Calculated properties

Task: estimate the r2SCAN+rVV10 result for polar orthorhombic (Pca21) HfO2 with Mg on 6.25% of the cation sites and Mo on 6.25% of the cation sites (stress-free, one quasi-random Hf28Mg2Mo2O64 cell).
Answer: Bader charge of Mg (average) 1.77 e, Bader charge of Hf (average) 2.73 e, Bader charge of Mo (average) 2.85 e and Bader charge of O (average) -1.34 e